Calculated properties

According to RPBE//r2SCAN+rVV10, the etch step (*Si)2SiCl2 → the surface without it + SiCl2(g) (SiCl2 leaving; once the site has reacted with 1 Cl2) on Si(111) with one Cl on each top Si atom (1.15 nm^2 surface supercell) (remark: r2SCAN+rVV10 missed its lab check on desorption; an adsorbed atom starts beneath the surface; includes the strain of a crowded layer) has a reaction energy to the separated products of -1.41 eV.
According to optB88-vdW//r2SCAN+rVV10, the reaction Ru(tmm)(CO)3 → Ru(tmm)(CO)2* + CO (Ru(tmm)(CO)3 = tricarbonyl(trimethylenemethane)ruthenium) at a full inhibitor layer of 1,3-dimethylimidazol-2-ylidene (bound by IMe + H* → C5H9N2*; 0.7 per nm²) on methyl-terminated amorphous SiO2 with residual OH (2.8 Si-CH3 and 1.4 OH per nm²), a model of SiOCH (simulation cell cross-section 1.45 nm²) (remark: not checked against measurements; one patch of a glass that a learned potential made; the slab may have a lower form) has an energy of the adsorbed products relative to the separated reactants of 0.51 eV and an energy of the separated products relative to the separated reactants of 0.78 eV.
According to RPBE//rev-vdW-DF2, the reaction Si3H8* + Cl* → SiH3SiH2SiH2* + HCl* on Si-terminated ZrSi2(021) (axes c < a < b) (remark: not checked against measurements; a pose with a barely broken bond is lower) has a reaction energy for separately adsorbed reactants and products of 0.51 eV.
At the r2SCAN+rVV10 level, the reaction HfCp(NMe2)3 → C11H22HfN3* + H* (by C-H scission; HfCp(NMe2)3 = (cyclopentadienyl)tris(dimethylamido)hafnium) at a full inhibitor layer of CF3COOH (bound by CF3COOH → C2O2F3* + ½ H2; 6.3 per nm²), less one molecule per cell, on bare Ru(0001) (1.57 nm² cell) (remark: not checked against measurements; a product has no bond to the surface, and might desorb) shows an energy of the adsorbed products relative to the separated reactants of -1.20 eV.